Computed values

Compound; Symmetry; Case; experiment; Functional; E_f [eV/atom]
CrLi3I6; C2/m; -; -; r²SCAN+rVV10; -1.04
Li2TeCl6; P-31m; -; -; r2SCAN; -1.27
InCo3Se4; C2; -; -; r2SCAN; -0.36
Mn3Si; Pm-3n; no spin; Mn3Si (Fm-3m): formation enthalpy -103 kJ/mol (298 K); r2SCAN; 0.08
NiSr2LiO4; I4/mmm; -; -; r²SCAN+U; -2.23
LiFeAsO5H; P-1; -; -; r²SCAN+U; -1.69
TaTl3Se4; I-43m; -; -; HSEsol; -0.62
CrCoDy2O6; P21/c; -; -; BEEF-vdW; -2.58
CsTl4BrF4; R-3m; -; -; r²SCAN+rVV10; -1.85
Mn6ReGe; Fm-3m; -; -; r2SCAN; 0.01
NbTh2N3; Immm; -; -; r2SCAN; -1.55
PdSiBr7; P-1; -; -; r2SCAN; -0.65